Simulation summary

1. Si(100)-(2×1), with one F on each dimer atom, etch step (*Si)CF3 + HF(g) → *SiF + CHF3(g) (HF breaking the last C-Si back bond; once the site has reacted with 2 F2; C in place of the reacting Si atom), 1.18 nm² cell: transition-state theory on HSE06-D3(BJ)//r²SCAN+rVV10 with a ωB97M-V cluster correction (remark: r2SCAN+rVV10 missed its lab check on barriers) log10 of the elementary-step rate per free surface site in s⁻¹ from the gas at p = 1 Torr and T = 25 °C -26.1, log10 of the elementary-step rate per free surface site in s⁻¹ from the gas at p = 1 Torr and T = 250 °C -13.5, log10 of the elementary-step rate per free surface site in s⁻¹ from the gas at p = 1 Torr and T = 600 °C -6.7, log10 of the forward rate constant (s⁻¹) at 25 °C, starting from the adsorbed reactant -20.5, log10 of the forward rate constant (s⁻¹) at 250 °C, starting from the adsorbed reactant -6.2
2. amorphous Si3N4 with 4.3 NH2 and 4.3 NH per nm², etch step (*N)3SiF + H2O(g) → (*N)2SiF(OH) + *NH (H2O breaking the Si-N back bond), initial bond lengths at one Si site: Si–F 1.59 Å, Si–N 1.73, 1.76, 1.78 Å, cell area 1.16 nm²: transition-state theory on RPBE//r²SCAN+rVV10 (remark: r2SCAN+rVV10 missed its lab check on barriers; its edge-sharing tetrahedra may be unusually reactive; one patch of a glass that a learned potential made; one site of one small amorphous model; the surface is metastable, as it has a lower form) log10 of the gas-surface reaction rate per open site in s⁻¹ at 1 Torr and 25 °C, gas phase as the initial state -14.1, log10 of the gas-surface reaction rate per open site in s⁻¹ at 1 Torr and 250 °C, gas phase as the initial state -7.4, log10 of the gas-surface reaction rate per open site in s⁻¹ at 1 Torr and 600 °C, gas phase as the initial state -3.9, base-10 logarithm of the forward rate constant in s⁻¹ at 25 °C, with the adsorbed state as the initial state -6.3
3. hydroxylated α-cristobalite SiO2(101) with 4.9 single silanols per nm², etch step (*NH)(*O)2SiF + CH3F(g) → (*O)2SiF2···*NH(CH3) (CH3F adding across the Si-N back bond; NH in place of one of the site's O neighbours), 1.63 nm^2 surface supercell: transition-state theory on rev-vdW-DF2//r²SCAN+rVV10 (remark: r2SCAN+rVV10 missed its lab check on barriers) log10 of the gas-surface reaction rate per open site in s⁻¹ at 1 Torr and 25 °C, gas phase as the initial state -34.6, log10 of the gas-surface reaction rate per open site in s⁻¹ at 1 Torr and 250 °C, gas phase as the initial state -19.1, log10 of the gas-surface reaction rate per open site in s⁻¹ at 1 Torr and 600 °C, gas phase as the initial state -10.6, base-10 logarithm of the forward rate constant in s⁻¹ at 25 °C, with the adsorbed state as the initial state -28.7, base-10 logarithm of the forward rate constant in s⁻¹ at 250 °C, with the adsorbed state as the initial state -11.5, base-10 logarithm of the forward rate constant in s⁻¹ at 600 °C, with the adsorbed state as the initial state -2.3
4. otherwise H-covered Si(110), reaction Si2H6(g) → Si2H5* + H* (dissociative adsorption; Si2H5 goes to the Ge atom and H to the Si atom) at two bonded surface atoms (bare Si and bare Ge), 1.25 nm² cell: transition-state theory on HSE06-D3(BJ)//r²SCAN+rVV10 with a CCSD(T) cluster correction (remark: r2SCAN+rVV10 missed its lab check on barriers) common logarithm of the barrier-crossing frequency per free site, in s⁻¹, from the gas at 1 Torr and 400 °C 1.1, common logarithm of the barrier-crossing frequency per free site, in s⁻¹, from the gas at 1 Torr and 600 °C 1.3, common logarithm of the barrier-crossing frequency per free site, in s⁻¹, from the gas at 1 Torr and 800 °C 1.4, common logarithm of the barrier-crossing frequency per free site, in s⁻¹, from the gas at 1 Torr and 1000 °C 1.5, base-10 logarithm of the rate constant (s⁻¹) at 400 °C, with the adsorbed state as the initial state 8.8, base-10 logarithm of the rate constant (s⁻¹) at 600 °C, with the adsorbed state as the initial state 9.6
5. bare α-Al2O3(0001), ligand transfer O* + COCl2 → O-COCl* + Cl*, which hands Cl to a top Al atom (originally bonded to 3 O), 1.37 nm² cell: transition-state theory on HSE06-D3(BJ)//r²SCAN+rVV10 (remark: not checked against measurements; the barrier may be largely the molecule's release from another site) log10 of the gas-surface reaction rate per open site in s⁻¹ at 1 Torr and 150 °C, gas phase as the initial state 2.8, log10 of the gas-surface reaction rate per open site in s⁻¹ at 1 Torr and 250 °C, gas phase as the initial state 2.5, log10 of the gas-surface reaction rate per open site in s⁻¹ at 1 Torr and 350 °C, gas phase as the initial state 2.3, base-10 logarithm of the forward rate constant in s⁻¹ at 150 °C, with the adsorbed state as the initial state 3.0, base-10 logarithm of the forward rate constant in s⁻¹ at 250 °C, with the adsorbed state as the initial state 4.8, base-10 logarithm of the forward rate constant in s⁻¹ at 350 °C, with the adsorbed state as the initial state 6.1
6. Cl-passivated Ge(110), reaction P(SiH3)3(g) + Cl* → P(SiH3)2* + SiH3Cl(g) (exchange with a surface group; the two bonds swap partners) at a surface Ge atom, periodic surface cell, 1.36 nm²: transition-state theory on rev-vdW-DF2//r²SCAN+rVV10 (remark: not checked against measurements; includes the strain of a crowded layer) common logarithm of the barrier-crossing frequency per free site, in s⁻¹, from the gas at 1 Torr and 300 °C -16.5, common logarithm of the barrier-crossing frequency per free site, in s⁻¹, from the gas at 1 Torr and 400 °C -14.2, common logarithm of the barrier-crossing frequency per free site, in s⁻¹, from the gas at 1 Torr and 500 °C -12.5, base-10 logarithm of the rate constant (s⁻¹) at 300 °C, with the adsorbed state as the initial state -9.3, base-10 logarithm of the rate constant (s⁻¹) at 400 °C, with the adsorbed state as the initial state -6.5, base-10 logarithm of the rate constant (s⁻¹) at 500 °C, with the adsorbed state as the initial state -4.5
7. (100) surface of β-ZrF4, ligand transfer F* + TiCl4 → Cl* + TiFCl3, which hands Cl to a top Zr atom (originally bonded to 6 F), 1.54 nm^2 surface supercell: transition-state theory on ωB97M-V//r²SCAN+rVV10 (remark: r2SCAN+rVV10 missed its lab check on barriers; a higher saddle may lie on the way; a lower path may exist; the products lie above the transition state; the saddle may be that of another motion) log10 of the gas-surface reaction rate per open site in s⁻¹ at 1 Torr and 250 °C, gas phase as the initial state 4.2, log10 of the gas-surface reaction rate per open site in s⁻¹ at 1 Torr and 350 °C, gas phase as the initial state 3.6, base-10 logarithm of the forward rate constant in s⁻¹ at 150 °C, with the adsorbed state as the initial state 7.9, base-10 logarithm of the forward rate constant in s⁻¹ at 250 °C, with the adsorbed state as the initial state 8.9, base-10 logarithm of the forward rate constant in s⁻¹ at 350 °C, with the adsorbed state as the initial state 9.6
8. otherwise hydrogen-terminated 4H-SiC(0001) surface with steps one bilayer high, reaction C2H2(g) → C2H2* (addition to dangling bonds; one C atom bonds to the bare site) at a bare C atom at a step's edge, with an H-terminated C neighbour, 2.62 nm² supercell: transition-state theory on HSE06-D3(BJ)//r²SCAN+rVV10 (remark: r2SCAN+rVV10 missed its lab check on barriers) common logarithm of the barrier-crossing frequency per free site, in s⁻¹, from the gas at 1 Torr and 1100 °C 3.0, common logarithm of the barrier-crossing frequency per free site, in s⁻¹, from the gas at 1 Torr and 1350 °C 3.2, common logarithm of the barrier-crossing frequency per free site, in s⁻¹, from the gas at 1 Torr and 1600 °C 3.3